Ce-substituted Pca2₁ HfO2, 18.8% of cation sites, zero stress, single Hf26Ce6O64 SQS, homogeneous polarization switching via Pbcm, O ions crossing the cation planes by r2SCAN (remark: not checked against measurements) → energy barrier for polarization reversal 157.3 meV per formula unit, energy of the polarization-reversed state with respect to the starting state, for a fixed dopant arrangement 1.1 meV per formula unit, ferroelectric polarization P_s along c, half of the total reversal 2P_s 74.3 μC cm⁻²
polar orthorhombic (Pca21) Hf0.5Zr0.5O2 with Zn on 3.12% of the cation sites and compensating vacancies on 1.56% of the O sites, stress-free, one quasi-random Zr16Hf15ZnO63 cell, uniform polarization reversal with oxygen crossing the cation planes, through Pbcm by r2SCAN+rVV10 (remark: not checked against measurements) → energy barrier for polarization reversal 141.3 meV per formula unit, energy of the polarization-reversed state with respect to the starting state, for a fixed dopant arrangement 0.9 meV per formula unit, ferroelectric polarization P_s along c, half of the total reversal 2P_s 66.6 μC cm⁻²
Ce-substituted Pca2₁ HfO2, 6.25% of cation sites, ε = +1% (biaxial), (111) film, Hf30Ce2O64 SQS supercell, uniform P reversal along the tetragonal-mediated path by PBEsol (remark: not checked against measurements) → energy barrier for polarization reversal 61.4 meV per formula unit, energy of the polarization-reversed state with respect to the starting state, for a fixed dopant arrangement 0.1 meV per formula unit, ferroelectric polarization P_s along c, half of the total reversal 2P_s 49.5 μC cm⁻²
wurtzite Al0.67Sc0.33N in which Ca replaces 2.08% of the cations and O replaces 2.08% of the anions, σ = 0, Al31Sc16CaN47O SQS (one configuration), homogeneous P reversal, wurtzite → h-BN-like → inverted wurtzite by r2SCAN+rVV10 (remark: not checked against measurements) → energy barrier for polarization reversal 84.9 meV per formula unit, energy of the polarization-reversed state with respect to the starting state, for a fixed dopant arrangement 6.6 meV per formula unit, ferroelectric polarization P_s along c, half of the total reversal 2P_s 107.0 μC cm⁻²
Ce-substituted Pca2₁ ZrO2, 9.38% of cation sites, zero stress, single Zr29Ce3O64 SQS, homogeneous polarization switching via Pbcm, O ions crossing the cation planes by LDA (remark: not checked against measurements) → energy barrier for polarization reversal 131.8 meV per formula unit, energy of the polarization-reversed state with respect to the starting state, for a fixed dopant arrangement -0.2 meV per formula unit, ferroelectric polarization P_s along c, half of the total reversal 2P_s 70.2 μC cm⁻²
polar orthorhombic (Pca21) Hf0.5Zr0.5O2 with Ca on 3.12% of the cation sites and compensating vacancies on 1.56% of the O sites, (111) epitaxial film, biaxial strain of +1%, alloy modelled by one Zr16Hf15CaO63 SQS, spatially uniform switching by oxygen transit through the metal planes, via Pbcm by HSE06 on r2SCAN+rVV10 geometries (remark: not checked against measurements) → energy barrier for polarization reversal 179.9 meV per formula unit
Si-doped wurtzite Al0.75Sc0.25N with Si on 12.5% of cation sites and charge-compensating vacancies on 4.17% of cation sites, zero pressure, single Al28Sc12Si6N48 SQS realization, lowest switching path found with all atoms free to move independently, 48 f.u. by PBEsol (remark: not checked against measurements) → energy barrier for polarization reversal 62.7 meV per formula unit
polar orthorhombic (Pca21) Hf0.5Zr0.5O2 with Zn on 6.25% of the cation sites and compensating vacancies on 3.12% of the O sites, zero stress, single Hf15Zr15Zn2O62 SQS cell, homogeneous polarization switching with polar and spacer layers interchanged by LDA (remark: not checked against measurements) → energy barrier for polarization reversal 48.6 meV per formula unit, energy of the polarization-reversed state with respect to the starting state, for a fixed dopant arrangement 42.4 meV per formula unit, ferroelectric polarization P_s along c, half of the total reversal 2P_s 47.0 μC cm⁻²
polar orthorhombic (Pca21) Hf0.5Zr0.5O2 with Sm on 6.25% of the cation sites and compensating vacancies on 1.56% of the O sites, zero stress, single Hf15Zr15Sm2O63 SQS cell, homogeneous polarization switching with polar and spacer layers interchanged by LDA (remark: not checked against measurements) → energy barrier for polarization reversal 42.7 meV per formula unit, energy of the polarization-reversed state with respect to the starting state, for a fixed dopant arrangement 21.6 meV per formula unit, ferroelectric polarization P_s along c, half of the total reversal 2P_s 50.5 μC cm⁻²
polar Pca2₁ HfO2 with cation-site fractions of 6.25% Y and 6.25% Ta, zero pressure, single Hf28Y2Ta2O64 SQS realization, lowest switching path found with all atoms free to move independently, 32 f.u. by r2SCAN+rVV10 (remark: not checked against measurements) → energy barrier for polarization reversal 56.6 meV per formula unit
polar Pca2₁ ZrO2 with cation-site fractions of 12.5% Lu and 12.5% Nb, zero stress, single Zr24Lu4Nb4O64 SQS, homogeneous polarization switching via Pbcm, O ions crossing the cation planes by HSE06 on r2SCAN+rVV10 geometries (remark: not checked against measurements) → energy barrier for polarization reversal 152.0 meV per formula unit
w-Al0.75Sc0.25N with Be at 18.8% of the metal sites and charge-balancing vacancies at 6.25% of the N sites, σ = 0, Al27Sc12Be9N45 SQS (one configuration), homogeneous P reversal, wurtzite → h-BN-like → inverted wurtzite by r2SCAN+rVV10 (remark: not checked against measurements) → energy barrier for polarization reversal 90.9 meV per formula unit, energy of the polarization-reversed state with respect to the starting state, for a fixed dopant arrangement 7.1 meV per formula unit, ferroelectric polarization P_s along c, half of the total reversal 2P_s 91.0 μC cm⁻²